DFT results

Formula & Space group & System & Theory & Result \\
\hline
tetragonal TiAg & #129 & using the TiCd cell parameters & PBEsol & resistivity from phonons at 300 K (in the basal plane) 28.34 μΩ cm; resistivity from phonons at 300 K (along c) 56.03 μΩ cm; electron-phonon coupling constant λ 0.610; electrons' mean free path at 300 K 7.075 nm \\
tetragonal WTaAl2 & #123 & using the TiTaAl2 cell parameters & LDA & density of states within about 0.2 eV of the Fermi level 0.630 states/eV per atom; mean Fermi velocity 4.844 10⁵ m/s \\